Relaxed structures from a DFT study of these cases:
- a layer of atomic O on the Si-terminated MnP-type RhSi(011) surface; axes b < a < c, 5.1 O atoms/nm²
- subsurface interstitial O under the Si-terminated MnP-type RhSi(011) surface; axes b < a < c
- inward diffusion of O at the Si-terminated MnP-type RhSi(011) surface; axes b < a < c
- outward diffusion of O at the Si-terminated MnP-type RhSi(011) surface; axes b < a < c
- the transition state for diffusion of O into the Si-terminated MnP-type RhSi(011) surface; axes b < a < c

They can include metastable forms, forms that only their symmetry keeps from distorting, and reference structures, such as a clean host or a free molecule. Many lattices were held, and may come from another functional. Learned potentials proposed many of the starting structures, and made any amorphous part.

A slab (4 O, 32 Rh and 32 Si atoms), relaxed in rev-vdW-DF2 with the first 20 atoms held:
68
Lattice="9.0261 0 0 -2.1576 8.7645 0 0 0 23.6" pbc="T T F"
Si 0.008 1.305 5.5
Si 6.682 4.062 5.5
Si 3.442 5.688 5.5
Si 1.09 8.444 5.5
Rh -0.078 3.615 6.226
Rh 4.418 3.594 6.226
Rh -1.174 7.976 6.226
Rh 3.356 7.998 6.226
Rh 2.271 1.739 6.491
Rh 6.801 1.761 6.491
Rh 1.209 6.143 6.491
Rh 5.705 6.121 6.491
Si 4.537 1.292 7.217
Si 2.185 4.05 7.217
Si -1.054 5.675 7.217
Si 5.619 8.432 7.217
Si 1.077 0.468 8.293
Si 7.751 3.225 8.293
Si 4.511 4.85 8.293
Si 2.159 7.607 8.293
Rh 5.507 2.732 9.059
Rh 1.02 2.764 9.059
Rh -0.085 7.114 9.059
Rh 4.454 7.146 9.059
Rh 3.354 0.88 9.289
Rh 7.895 0.916 9.289
Rh 2.303 5.298 9.289
Rh 6.788 5.262 9.289
Si 5.626 0.44 10.004
Si 3.274 3.196 10.005
Si 0.034 4.822 10.004
Si 6.708 7.579 10.005
Si -0.216 2.372 11.088
Si 5.592 4.025 11.087
Si 3.219 6.754 11.088
Si 0 8.407 11.087
Rh 6.534 1.916 11.801
Rh 2.057 1.962 11.801
Rh 0.942 6.298 11.801
Rh 5.491 6.344 11.801
Rh 4.427 0.031 12.068
Rh 8.975 0.077 12.068
Rh 7.861 4.414 12.068
Rh 3.383 4.459 12.068
Si 4.325 2.359 12.788
Si 1.098 4.001 12.788
Si -1.267 6.742 12.788
Si 4.533 8.383 12.788
Si 0.829 1.533 13.932
Si 6.657 3.211 13.932
Si 4.264 5.916 13.932
Si 1.065 7.593 13.932
Rh 7.55 1.027 14.458
Rh 3.164 1.188 14.459
Rh 1.958 5.409 14.458
Rh 6.598 5.57 14.459
Rh -0.187 3.6 14.771
Rh 4.407 3.703 14.771
Rh 3.248 7.983 14.771
Rh -1.185 8.085 14.771
Si 5.401 1.477 15.58
Si 2.213 3.167 15.58
Si -0.191 5.859 15.58
Si 5.647 7.549 15.58
O 5.21 2.739 16.562
O 0.941 3.051 16.562
O -0.383 7.121 16.562
O 4.375 7.433 16.562

A slab (4 O, 32 Rh and 32 Si atoms), relaxed in rev-vdW-DF2 with the first 20 atoms held:
68
Lattice="9.0261 0 0 -2.1576 8.7645 0 0 0 23.6" pbc="T T F"
Si 0.008 1.305 5.5
Si 6.682 4.062 5.5
Si 3.442 5.688 5.5
Si 1.09 8.444 5.5
Rh -0.078 3.615 6.226
Rh 4.418 3.594 6.226
Rh -1.174 7.976 6.226
Rh 3.356 7.998 6.226
Rh 2.271 1.739 6.491
Rh 6.801 1.761 6.491
Rh 1.209 6.143 6.491
Rh 5.705 6.121 6.491
Si 4.537 1.292 7.217
Si 2.185 4.05 7.217
Si -1.054 5.675 7.217
Si 5.619 8.432 7.217
Si 1.077 0.468 8.293
Si 7.751 3.225 8.293
Si 4.511 4.85 8.293
Si 2.159 7.607 8.293
Rh 5.501 2.731 9.034
Rh 1.021 2.763 9.07
Rh -0.088 7.117 9.068
Rh 4.462 7.154 9.053
Rh 3.338 0.881 9.289
Rh 7.897 0.923 9.28
Rh 2.313 5.3 9.279
Rh 6.79 5.262 9.296
Si 5.638 0.45 9.974
Si 3.264 3.18 10.01
Si 0.047 4.822 9.983
Si 6.706 7.598 10.038
Si -0.2 2.352 11.104
Si 5.582 4.025 11.072
Si 3.234 6.774 11.094
Si -0.023 8.427 11.101
Rh 6.54 1.924 11.783
Rh 0.942 6.316 11.764
Rh 5.497 6.344 11.804
Rh 2.041 1.956 11.921
Rh 4.402 0.078 11.967
Rh 3.39 4.442 12.026
Rh 7.832 4.439 12.011
Rh 8.982 0.072 12.13
Si 1.071 3.995 12.73
Si 4.329 2.376 12.809
Si -1.25 6.738 12.81
Si 4.503 8.407 12.795
Si 6.617 3.175 13.904
Si 4.362 5.857 13.916
Si 1.16 7.548 13.899
Si 0.941 1.49 14.181
Rh 2.057 5.435 14.295
Rh 3.302 1.025 14.434
Rh 7.609 1.036 14.531
Rh 6.615 5.518 14.459
Rh -0.23 3.645 14.652
Rh 3.392 7.932 14.823
Rh -1.069 7.962 14.829
Rh 4.361 3.653 14.876
Si 5.649 7.489 15.355
Si 5.424 1.407 15.578
O 1.283 2.373 15.73
Si 2.23 3.758 15.96
Si 0.503 5.569 16.037
O -0.346 6.855 16.476
O 5.112 2.596 16.624
O 1.369 4.624 17.154

A slab (4 O, 32 Rh and 32 Si atoms), relaxed in rev-vdW-DF2 with the first 20 atoms held:
68
Lattice="9.0261 0 0 -2.1576 8.7645 0 0 0 23.6" pbc="T T F"
Si 0.008 1.305 5.5
Si 6.682 4.062 5.5
Si 3.442 5.688 5.5
Si 1.09 8.444 5.5
Rh -0.078 3.615 6.226
Rh 4.418 3.594 6.226
Rh -1.174 7.976 6.226
Rh 3.356 7.998 6.226
Rh 2.271 1.739 6.491
Rh 6.801 1.761 6.491
Rh 1.209 6.143 6.491
Rh 5.705 6.121 6.491
Si 4.537 1.292 7.217
Si 2.185 4.05 7.217
Si -1.054 5.675 7.217
Si 5.619 8.432 7.217
Si 1.077 0.468 8.293
Si 7.751 3.225 8.293
Si 4.511 4.85 8.293
Si 2.159 7.607 8.293
Rh 1.015 2.772 9.045
Rh -0.105 7.123 9.036
Rh 5.501 2.731 9.054
Rh 4.458 7.15 9.086
Rh 3.342 0.877 9.263
Rh 7.894 0.92 9.283
Rh 2.325 5.3 9.264
Rh 6.78 5.261 9.288
Si 5.616 0.443 10.001
Si 3.269 3.191 10.005
Si 0.056 4.846 9.958
Si 6.703 7.574 10.031
Si -0.235 2.377 11.075
Si 5.559 4.05 11.087
Si 3.236 6.759 11.148
Si -0.005 8.38 11.134
Rh 0.932 6.252 11.708
Rh 2.074 1.945 11.766
Rh 6.503 1.94 11.782
Rh 5.533 6.353 11.897
Rh 4.391 0.047 11.979
Rh 8.941 0.128 12.02
Rh 7.797 4.448 11.963
Rh 3.387 4.479 12.074
Si 1.1 4.015 12.667
Si 4.248 2.303 12.827
Si 4.484 8.427 12.776
Si -1.156 6.745 12.863
Si 6.617 3.255 13.84
Si 0.85 1.653 13.915
Si 4.278 5.966 13.968
Rh 1.934 5.569 14.333
Rh 7.534 1.112 14.453
Rh -0.139 3.66 14.547
Rh 6.629 5.618 14.576
Rh 3.124 1.235 14.679
Rh 4.393 3.737 14.731
Rh -1.192 8.205 14.666
Rh 3.324 8.027 14.837
Si 5.658 7.668 15.332
Si 0.993 7.61 15.39
Si 5.399 1.556 15.575
Si 2.118 3.398 15.572
O -1 4.935 16.161
Si 0.591 5.312 16.37
O 5.229 2.846 16.534
O 0.798 6.866 16.936
O 1.525 4.064 17.038

A slab (4 O, 32 Rh and 32 Si atoms), relaxed in rev-vdW-DF2 with the first 20 atoms held:
68
Lattice="9.0261 0 0 -2.1576 8.7645 0 0 0 23.6" pbc="T T F"
Si 0.008 1.305 5.5
Si 6.682 4.062 5.5
Si 3.442 5.688 5.5
Si 1.09 8.444 5.5
Rh -0.078 3.615 6.226
Rh 4.418 3.594 6.226
Rh -1.174 7.976 6.226
Rh 3.356 7.998 6.226
Rh 2.271 1.739 6.491
Rh 6.801 1.761 6.491
Rh 1.209 6.143 6.491
Rh 5.705 6.121 6.491
Si 4.537 1.292 7.217
Si 2.185 4.05 7.217
Si -1.054 5.675 7.217
Si 5.619 8.432 7.217
Si 1.077 0.468 8.293
Si 7.751 3.225 8.293
Si 4.511 4.85 8.293
Si 2.159 7.607 8.293
Rh -0.086 7.105 9.04
Rh 5.506 2.735 9.066
Rh 1.014 2.775 9.053
Rh 4.453 7.146 9.061
Rh 3.35 0.882 9.284
Rh 7.908 0.916 9.288
Rh 2.294 5.305 9.275
Rh 6.786 5.255 9.286
Si 5.636 0.452 9.982
Si 3.27 3.207 10.016
Si 0.025 4.822 10.02
Si 6.706 7.556 9.993
Si -0.205 2.379 11.106
Si 5.579 4.026 11.107
Si 3.214 6.743 11.094
Si -0.009 8.405 11.065
Rh 6.518 1.938 11.783
Rh 2.07 1.969 11.807
Rh 0.941 6.303 11.802
Rh 5.491 6.323 11.831
Rh 4.363 0.085 11.99
Rh 8.996 0.063 12.021
Rh 7.856 4.413 12.106
Rh 3.38 4.457 12.069
Si 4.531 8.386 12.643
Si 1.107 4.012 12.795
Si -1.291 6.733 12.806
Si 4.327 2.381 12.893
Si 0.919 1.538 13.903
Si 1.068 7.592 13.9
Si 6.661 3.195 13.997
Si 4.317 5.807 14.066
Rh 7.65 1.042 14.27
Rh 3.139 1.175 14.55
Rh 1.997 5.396 14.494
Rh 6.623 5.561 14.541
Rh 3.316 7.944 14.537
Rh -0.156 3.595 14.78
Rh -1.188 8.081 14.771
Rh 4.495 3.563 14.965
Si 2.212 3.19 15.629
Si -0.171 5.864 15.6
Si 5.55 7.686 15.595
Si 6.217 0.932 16.061
O 5.142 2.048 16.488
O -0.321 7.176 16.53
O 0.934 3.037 16.596
O 4.824 8.477 16.977

A slab (4 O, 32 Rh and 32 Si atoms), relaxed in rev-vdW-DF2 with the first 20 atoms held:
68
Lattice="9.0261 0 0 -2.1576 8.7645 0 0 0 23.6" pbc="T T F"
Si 0.008 1.305 5.5
Si 6.682 4.062 5.5
Si 3.442 5.688 5.5
Si 1.09 8.444 5.5
Rh -0.078 3.615 6.226
Rh 4.418 3.594 6.226
Rh -1.174 7.976 6.226
Rh 3.356 7.998 6.226
Rh 2.271 1.739 6.491
Rh 6.801 1.761 6.491
Rh 1.209 6.143 6.491
Rh 5.705 6.121 6.491
Si 4.537 1.292 7.217
Si 2.185 4.05 7.217
Si -1.054 5.675 7.217
Si 5.619 8.432 7.217
Si 1.077 0.468 8.293
Si 7.751 3.225 8.293
Si 4.511 4.85 8.293
Si 2.159 7.607 8.293
Rh -0.089 7.111 9.039
Rh 5.502 2.733 9.076
Rh 1.023 2.775 9.052
Rh 4.446 7.154 9.051
Rh 3.348 0.883 9.28
Rh 7.908 0.921 9.283
Rh 2.304 5.307 9.287
Rh 6.78 5.255 9.256
Si 5.636 0.446 9.98
Si 3.266 3.212 10.03
Si 0.033 4.832 9.998
Si 6.695 7.554 9.992
Si -0.21 2.407 11.099
Si 5.574 4.041 11.11
Si 3.231 6.742 11.13
Si -0.013 8.414 11.069
Rh 6.526 1.924 11.783
Rh 2.059 1.969 11.801
Rh 0.941 6.308 11.795
Rh 5.523 6.355 11.769
Rh 4.364 0.074 11.976
Rh 8.981 0.091 12.011
Rh 7.82 4.452 12.027
Rh 3.379 4.475 12.062
Si 4.543 8.352 12.68
Si 4.314 2.375 12.807
Si 1.102 4.053 12.779
Si -1.299 6.753 12.784
Si 0.891 1.505 13.89
Si 6.694 3.185 13.927
Si 1.027 7.577 13.921
Rh 7.621 1.058 14.303
Rh 6.601 5.465 14.433
Rh 3.135 1.155 14.471
Rh 1.982 5.442 14.603
Rh 3.282 8.033 14.572
Rh -0.082 3.586 14.756
Rh 4.479 3.574 14.845
Rh -1.304 8.06 14.778
Si 4.271 5.94 14.941
Si 2.162 3.138 15.37
Si -0.232 5.849 15.544
Si 5.531 8.013 15.936
Si 6.055 1.114 16.026
O 5.347 6.351 16.266
O 5.115 2.34 16.456
O -0.619 7.041 16.565
O 6.897 0.156 17.147

A slab (4 O, 32 Rh and 32 Si atoms), relaxed in rev-vdW-DF2 with the first 20 atoms held:
68
Lattice="9.0261 0 0 -2.1576 8.7645 0 0 0 23.6" pbc="T T F"
Si 0.008 1.305 5.5
Si 6.682 4.062 5.5
Si 3.442 5.688 5.5
Si 1.09 8.444 5.5
Rh -0.078 3.615 6.226
Rh 4.418 3.594 6.226
Rh -1.174 7.976 6.226
Rh 3.356 7.998 6.226
Rh 2.271 1.739 6.491
Rh 6.801 1.761 6.491
Rh 1.209 6.143 6.491
Rh 5.705 6.121 6.491
Si 4.537 1.292 7.217
Si 2.185 4.05 7.217
Si -1.054 5.675 7.217
Si 5.619 8.432 7.217
Si 1.077 0.468 8.293
Si 7.751 3.225 8.293
Si 4.511 4.85 8.293
Si 2.159 7.607 8.293
Rh 5.501 2.733 9.049
Rh -0.089 7.11 9.049
Rh 1.017 2.77 9.06
Rh 4.451 7.148 9.054
Rh 3.348 0.876 9.281
Rh 7.902 0.919 9.284
Rh 2.306 5.299 9.299
Rh 6.776 5.264 9.273
Si 5.636 0.447 9.983
Si 3.268 3.191 10.018
Si 0.029 4.827 10.001
Si 6.702 7.57 10.001
Si -0.206 2.389 11.106
Si 5.578 4.03 11.079
Si 3.216 6.761 11.096
Si -0.018 8.406 11.084
Rh 6.534 1.937 11.781
Rh 2.057 1.957 11.819
Rh 0.933 6.306 11.808
Rh 5.491 6.334 11.827
Rh 4.378 0.071 11.989
Rh 8.974 0.063 12.05
Rh 7.823 4.456 12.034
Rh 3.387 4.462 12.075
Si 4.527 8.396 12.711
Si 4.345 2.365 12.815
Si 1.075 3.999 12.77
Si -1.289 6.745 12.843
Si 6.721 3.204 13.933
Si 1.037 7.583 13.911
Si 0.903 1.426 13.954
Si 4.345 5.92 13.974
Rh 7.616 1.042 14.381
Rh 3.189 1.166 14.48
Rh 2.035 5.39 14.457
Rh 6.679 5.488 14.556
Rh 3.281 7.993 14.612
Rh -0.057 3.541 14.791
Rh 4.471 3.672 14.793
Rh -1.127 7.966 14.913
Si 2.194 3.123 15.356
Si -0.053 5.75 15.591
Si 5.885 1.294 16.004
Si 5.127 8.061 16.017
O 6.254 6.942 16.238
O 5.212 2.672 16.476
O -0.111 7.059 16.533
O 6.561 0.269 17.198

A slab (4 O, 32 Rh and 32 Si atoms), relaxed in rev-vdW-DF2 with the first 20 atoms held:
68
Lattice="9.0261 0 0 -2.1576 8.7645 0 0 0 23.6" pbc="T T F"
Si 0.008 1.305 5.5
Si 6.682 4.062 5.5
Si 3.442 5.688 5.5
Si 1.09 8.444 5.5
Rh -0.078 3.615 6.226
Rh 4.418 3.594 6.226
Rh -1.174 7.976 6.226
Rh 3.356 7.998 6.226
Rh 2.271 1.739 6.491
Rh 6.801 1.761 6.491
Rh 1.209 6.143 6.491
Rh 5.705 6.121 6.491
Si 4.537 1.292 7.217
Si 2.185 4.05 7.217
Si -1.054 5.675 7.217
Si 5.619 8.432 7.217
Si 1.077 0.468 8.293
Si 7.751 3.225 8.293
Si 4.511 4.85 8.293
Si 2.159 7.607 8.293
Rh 5.496 2.725 9.05
Rh 1.024 2.77 9.03
Rh -0.089 7.119 9.052
Rh 4.434 7.159 9.07
Rh 3.332 0.884 9.289
Rh 7.897 0.926 9.269
Rh 2.336 5.289 9.298
Rh 6.784 5.255 9.258
Si 0.076 4.826 9.941
Si 5.612 0.453 10.027
Si 6.689 7.575 9.953
Si 3.242 3.163 10.069
Si -0.128 2.37 11.108
Si 5.576 3.998 11.084
Si 0.051 8.408 11.129
Si 3.203 6.751 11.154
Rh 6.559 1.918 11.771
Rh 0.958 6.233 11.753
Rh 5.474 6.335 11.754
Rh 8.931 0.125 11.945
Rh 7.842 4.396 11.917
Rh 4.411 0.035 12.048
Rh 2.109 1.906 11.988
Rh 3.432 4.445 12.079
Si -1.318 6.674 12.451
Si 1.108 4.033 12.811
Si 4.523 8.41 12.767
Si 4.407 2.339 12.884
Si 6.891 3.294 13.901
Rh -0.31 8.052 13.952
Si 0.952 1.454 14.148
Si 4.561 6.088 14.055
Rh 7.627 1.149 14.369
Rh 2.22 5.576 14.402
Rh 6.918 5.666 14.352
Rh 4.709 3.845 14.732
Rh 3.487 1.304 14.805
Rh 0.121 3.579 14.826
Rh 3.519 8.046 14.873
Si 2.416 3.388 15.293
Si 1.284 7.433 15.526
Si -1.246 7.13 15.974
Si 5.62 1.545 16.108
Si 5.325 8.657 16.297
O 5.553 3.114 16.494
O 0.21 7.101 16.82
O 6.63 7.887 16.943
O 6.492 0.723 17.353

A slab (4 O, 32 Rh and 32 Si atoms), relaxed in rev-vdW-DF2 with the first 20 atoms held:
68
Lattice="9.0261 0 0 -2.1576 8.7645 0 0 0 23.6" pbc="T T F"
Si 0.008 1.305 5.5
Si 6.682 4.062 5.5
Si 3.442 5.688 5.5
Si 1.09 8.444 5.5
Rh -0.078 3.615 6.226
Rh 4.418 3.594 6.226
Rh -1.174 7.976 6.226
Rh 3.356 7.998 6.226
Rh 2.271 1.739 6.491
Rh 6.801 1.761 6.491
Rh 1.209 6.143 6.491
Rh 5.705 6.121 6.491
Si 4.537 1.292 7.217
Si 2.185 4.05 7.217
Si -1.054 5.675 7.217
Si 5.619 8.432 7.217
Si 1.077 0.468 8.293
Si 7.751 3.225 8.293
Si 4.511 4.85 8.293
Si 2.159 7.607 8.293
Rh 5.503 2.73 9.091
Rh 1.025 2.772 9.057
Rh -0.09 7.114 9.056
Rh 4.444 7.155 9.05
Rh 3.346 0.875 9.28
Rh 7.897 0.927 9.269
Rh 2.314 5.303 9.301
Rh 6.783 5.252 9.261
Si 5.632 0.438 9.989
Si 3.263 3.191 10.019
Si 0.046 4.843 9.991
Si 6.688 7.553 9.975
Si -0.224 2.42 11.085
Si 5.567 4.041 11.128
Si 3.234 6.751 11.148
Si -0.027 8.409 11.089
Rh 6.541 1.905 11.822
Rh 2.041 1.96 11.818
Rh 0.942 6.303 11.83
Rh 5.539 6.362 11.772
Rh 4.353 0.069 11.971
Rh 8.935 0.135 11.953
Rh 3.358 4.483 12.021
Rh 7.806 4.463 11.977
Si 4.554 8.359 12.691
Si 4.306 2.357 12.759
Si 1.071 4.04 12.77
Si -1.31 6.801 12.791
Si 0.866 1.425 13.889
Si 6.688 3.153 13.925
Si 0.977 7.573 13.954
Rh 7.564 1.048 14.389
Rh 6.59 5.436 14.395
Rh 3.202 1.156 14.504
Rh 3.267 7.999 14.532
Rh 1.983 5.432 14.58
Rh 4.41 3.7 14.697
Rh -0.069 3.534 14.76
Rh -1.203 7.935 14.84
Si 4.322 5.994 15.221
Si 2.187 3.125 15.312
Si -0.265 5.837 15.358
Si 5.099 1.167 16.004
O 8.318 0.062 16.154
O 5.479 2.731 16.226
Si 4.706 8.127 16.442
O 4.792 6.509 16.805
O 5.788 0.307 17.3

A slab (4 O, 32 Rh and 32 Si atoms), relaxed in rev-vdW-DF2 with the first 20 atoms held:
68
Lattice="9.0261 0 0 -2.1576 8.7645 0 0 0 23.6" pbc="T T F"
Si 0.008 1.305 5.5
Si 6.682 4.062 5.5
Si 3.442 5.688 5.5
Si 1.09 8.444 5.5
Rh -0.078 3.615 6.226
Rh 4.418 3.594 6.226
Rh -1.174 7.976 6.226
Rh 3.356 7.998 6.226
Rh 2.271 1.739 6.491
Rh 6.801 1.761 6.491
Rh 1.209 6.143 6.491
Rh 5.705 6.121 6.491
Si 4.537 1.292 7.217
Si 2.185 4.05 7.217
Si -1.054 5.675 7.217
Si 5.619 8.432 7.217
Si 1.077 0.468 8.293
Si 7.751 3.225 8.293
Si 4.511 4.85 8.293
Si 2.159 7.607 8.293
Rh 5.499 2.732 9.05
Rh 1.019 2.764 9.084
Rh -0.085 7.11 9.053
Rh 4.445 7.151 9.051
Rh 3.346 0.879 9.283
Rh 7.895 0.925 9.268
Rh 2.305 5.294 9.301
Rh 6.782 5.26 9.267
Si 5.631 0.451 9.991
Si 3.268 3.191 10.024
Si 0.025 4.829 10.013
Si 6.702 7.568 9.973
Si -0.214 2.399 11.118
Si 5.581 4.022 11.081
Si 3.217 6.76 11.097
Si -0.025 8.41 11.09
Rh 6.515 1.939 11.794
Rh 0.937 6.303 11.813
Rh 5.517 6.324 11.781
Rh 2.08 1.949 11.874
Rh 4.38 0.06 12.009
Rh 8.925 0.116 11.972
Rh 3.385 4.473 12.075
Rh 7.82 4.456 12.063
Si 4.531 8.361 12.732
Si 4.353 2.384 12.827
Si 1.078 4.008 12.761
Si -1.308 6.789 12.811
Si 4.345 5.969 13.935
Si 1.048 7.59 13.902
Si 0.858 1.388 13.954
Si 6.694 3.212 13.964
Rh 7.568 1.072 14.364
Rh 3.175 1.205 14.502
Rh 2.03 5.389 14.473
Rh 6.644 5.51 14.57
Rh 3.359 7.932 14.656
Rh -0.062 3.546 14.775
Rh 4.473 3.742 14.804
Rh -1.108 7.891 14.872
Si 2.192 3.17 15.317
Si -0.075 5.842 15.4
O 4.487 0.591 16.007
Si 5.243 8.238 16.084
Si 5.89 1.469 16.225
O 6.335 7.066 16.305
O 5.547 3.028 16.48
O 6.807 0.485 17.287

A slab (4 O, 32 Rh and 32 Si atoms), relaxed in rev-vdW-DF2 with the first 20 atoms held:
68
Lattice="9.0261 0 0 -2.1576 8.7645 0 0 0 23.6" pbc="T T F"
Si 0.008 1.305 5.5
Si 6.682 4.062 5.5
Si 3.442 5.688 5.5
Si 1.09 8.444 5.5
Rh -0.078 3.615 6.226
Rh 4.418 3.594 6.226
Rh -1.174 7.976 6.226
Rh 3.356 7.998 6.226
Rh 2.271 1.739 6.491
Rh 6.801 1.761 6.491
Rh 1.209 6.143 6.491
Rh 5.705 6.121 6.491
Si 4.537 1.292 7.217
Si 2.185 4.05 7.217
Si -1.054 5.675 7.217
Si 5.619 8.432 7.217
Si 1.077 0.468 8.293
Si 7.751 3.225 8.293
Si 4.511 4.85 8.293
Si 2.159 7.607 8.293
Rh 5.504 2.732 9.061
Rh 1.027 2.769 9.054
Rh -0.091 7.117 9.058
Rh 4.455 7.145 9.059
Rh 3.354 0.877 9.282
Rh 7.896 0.919 9.28
Rh 2.315 5.299 9.302
Rh 6.783 5.261 9.286
Si 5.635 0.438 9.99
Si 3.272 3.196 10.015
Si 0.049 4.835 9.982
Si 6.692 7.572 10.009
Si -0.214 2.394 11.079
Si 5.581 4.028 11.093
Si 3.23 6.77 11.115
Si -0.024 8.41 11.097
Rh 6.554 1.906 11.821
Rh 2.046 1.968 11.798
Rh 0.95 6.296 11.825
Rh 5.49 6.345 11.857
Rh 4.384 0.058 12.005
Rh 8.925 0.122 12.039
Rh 7.829 4.442 11.985
Rh 3.377 4.483 12.088
Si 4.336 2.358 12.724
Si -1.283 6.753 12.746
Si 1.065 4.009 12.796
Si 4.514 8.386 12.832
Si 0.87 1.456 13.927
Si 6.742 3.134 13.896
Si 1.115 7.568 13.939
Si 4.345 5.919 14.058
Rh 3.136 1.152 14.406
Rh 6.666 5.427 14.428
Rh 7.602 1.045 14.512
Rh 2.01 5.367 14.537
Rh 4.469 3.621 14.666
Rh -1.063 7.895 14.724
Rh -0.051 3.53 14.817
Rh 3.305 7.952 14.752
Si -0.183 5.838 15.413
Si 2.153 3.155 15.586
O 5.141 2.439 16.349
Si 5.992 0.901 16.388
Si 3.692 1.517 16.624
O 7.573 1.008 16.653
O 2.532 2.572 17.176
O 4.68 0.389 17.405

A slab (4 O, 32 Rh and 32 Si atoms), relaxed in rev-vdW-DF2 with the first 20 atoms held:
68
Lattice="9.0261 0 0 -2.1576 8.7645 0 0 0 23.6" pbc="T T F"
Si 0.008 1.305 5.5
Si 6.682 4.062 5.5
Si 3.442 5.688 5.5
Si 1.09 8.444 5.5
Rh -0.078 3.615 6.226
Rh 4.418 3.594 6.226
Rh -1.174 7.976 6.226
Rh 3.356 7.998 6.226
Rh 2.271 1.739 6.491
Rh 6.801 1.761 6.491
Rh 1.209 6.143 6.491
Rh 5.705 6.121 6.491
Si 4.537 1.292 7.217
Si 2.185 4.05 7.217
Si -1.054 5.675 7.217
Si 5.619 8.432 7.217
Si 1.077 0.468 8.293
Si 7.751 3.225 8.293
Si 4.511 4.85 8.293
Si 2.159 7.607 8.293
Rh -0.113 7.131 9.008
Rh 5.497 2.741 9.084
Rh 1.025 2.766 9.085
Rh 4.463 7.15 9.059
Rh 3.341 0.892 9.278
Rh 7.907 0.93 9.268
Rh 2.313 5.297 9.252
Rh 6.779 5.261 9.288
Si 5.644 0.451 9.973
Si 0.037 4.821 9.973
Si 6.704 7.549 10.016
Si 3.258 3.21 10.081
Si -0.202 2.432 11.13
Si 5.593 4.039 11.128
Si 3.253 6.707 11.089
Si -0.03 8.432 11.064
Rh 1.004 6.239 11.587
Rh 6.52 1.925 11.806
Rh 4.387 0.035 11.902
Rh 2.064 1.94 11.918
Rh 5.53 6.345 11.884
Rh 8.897 0.141 11.965
Rh 7.864 4.429 12.024
Rh 3.406 4.455 12.196
Si 4.467 8.385 12.72
Si 1.089 4.062 12.848
Si 4.327 2.267 12.858
O 0.019 7.031 13.203
Si -1.679 7.133 13.383
Si 6.733 3.159 13.916
Si 4.301 5.925 14.047
Si 0.866 1.253 14.053
Rh 7.563 0.978 14.431
Si 0.883 7.573 14.614
Rh 3.234 7.93 14.635
Rh 3.219 1.119 14.655
Rh 1.993 5.348 14.71
Rh 6.609 5.39 14.691
Rh -0.085 3.488 14.823
Rh 4.441 3.657 14.762
Si 2.172 3.078 15.368
Rh -1.336 8.023 15.544
Si -0.275 5.697 15.642
Si 5.408 1.293 15.996
Si 4.972 8.23 16.219
O 5.318 2.841 16.455
O 6.113 7.254 16.788
O 6.136 0.362 17.234

A slab (4 O, 32 Rh and 32 Si atoms), relaxed in rev-vdW-DF2 with the first 20 atoms held:
68
Lattice="9.0261 0 0 -2.1576 8.7645 0 0 0 23.6" pbc="T T F"
Si 0.008 1.305 5.5
Si 6.682 4.062 5.5
Si 3.442 5.688 5.5
Si 1.09 8.444 5.5
Rh -0.078 3.615 6.226
Rh 4.418 3.594 6.226
Rh -1.174 7.976 6.226
Rh 3.356 7.998 6.226
Rh 2.271 1.739 6.491
Rh 6.801 1.761 6.491
Rh 1.209 6.143 6.491
Rh 5.705 6.121 6.491
Si 4.537 1.292 7.217
Si 2.185 4.05 7.217
Si -1.054 5.675 7.217
Si 5.619 8.432 7.217
Si 1.077 0.468 8.293
Si 7.751 3.225 8.293
Si 4.511 4.85 8.293
Si 2.159 7.607 8.293
Rh 1.013 2.777 9.043
Rh 5.503 2.734 9.056
Rh -0.084 7.113 9.062
Rh 4.45 7.146 9.065
Rh 3.356 0.875 9.301
Rh 7.905 0.918 9.252
Rh 2.291 5.314 9.263
Rh 6.779 5.265 9.283
Si 5.638 0.438 9.994
Si 3.257 3.204 9.973
Si 0.037 4.841 10.014
Si 6.698 7.565 10.008
Si -0.182 2.403 11.091
Si 5.591 4.023 11.097
Si 3.235 6.754 11.113
Si -0.009 8.389 11.111
Rh 6.596 1.9 11.733
Rh 2.068 1.963 11.834
Rh 0.964 6.291 11.855
Rh 5.496 6.311 11.894
Rh 8.962 0.097 12.012
Rh 3.348 4.471 11.997
Rh 4.393 0.057 12.052
Rh 7.829 4.47 12.057
Si 4.334 2.375 12.688
Si 4.562 8.396 12.746
Si 1.086 3.992 12.81
Si -1.276 6.779 12.857
Si 6.842 3.181 13.868
Si 0.974 1.404 13.952
Si 1.138 7.589 13.973
Si 4.367 5.788 14.051
O 5.165 2.78 14.171
Rh 7.705 1.035 14.45
Rh 3.226 1.185 14.546
Rh 2.086 5.349 14.527
Rh 6.716 5.452 14.629
Rh 3.428 7.887 14.659
Rh -0.004 3.516 14.872
Rh -1.011 7.894 14.912
Si -0.021 5.825 15.441
Si 2.207 3.115 15.51
Rh 4.342 3.94 15.613
Si 5.256 8.003 16.065
O 6.423 6.903 16.296
Si 6.574 1.559 16.396
O 5.594 2.693 16.896
O 6.968 0.246 17.369
